{"formula": "Y2NpO6", "sg": "Immm", "xc": "r²SCAN+U", "yttrium 4d occupation number per atom": 1.1, "centroid of the occupied Y 4d PDOS (E_VBM = 0) [eV]": -3.24, "neptunium 6d occupation number per atom": 1.5, "centroid of the occupied Np 6d PDOS (E_VBM = 0) [eV]": -4.06, "neptunium 5f occupation number per atom": 3.5, "centroid of the occupied Np 5f PDOS (E_VBM = 0) [eV]": -1.94}